r²SCAN gives a C_{S} center in 2H-S2W in No. 194 (2H polytype, at the measured lattice, charge -1, C3v symmetry, local vibrational mode: the 2nd highest of 2) a wave number within the harmonic approximation of 621 cm-1 and an ω_harm (¹²C → ¹³C at the defect's C) of 598 cm-1.
HSE gives N on O's site with added H near the interface of amorphous Al2O3 on amorphous In3GaZn2O8 (6.9 Å into the amorphous In3GaZn2O8 from interface 1) (remark: one site in one model; not checked against measurements) a binding energy of H relative to a free H atom (positive if bound), charge state 0 before and after binding of 5.00 eV and a detachment energy of hydrogen as a free atom when the Fermi level lies at the conduction band edge of amorphous In3GaZn2O8 of 3.75 eV.
harmonic transition-state theory on optB88-vdW//rev-vdW-DF2 gives the reaction Ir(EtCp)(chd)* → Ir(cyclo[C(CH2CH2)CHCHCHCH])(chd)* + H* on Ir(100) (chd: 1,3-cyclohexadiene) (remark: the same calculation in rev-vdW-DF2 missed its lab check on barriers; an adsorbate's ring lies on the surface, and has nearly left its metal) a lg(k_rev/s⁻¹) at 300 °C, site-normalised, unit coverages of -26.1.
HISS predicts that the (S_{O}–H_{i}) defect complex in monoclinic HfO2 (on the O site with 3 Hf neighbours at a mean 2.08 Å, net spin 1 μB at charge 0 and 0 μB at charge -1) (remark: one charge is never the lowest (negative U); the host also self-traps holes; from an extrapolated curve; such barriers missed their lab check, and real ones can be far lower) has a ΔEb for hole capture, q = -1 (classical, from potential energy curves along the configuration coordinate) of 0.64 eV.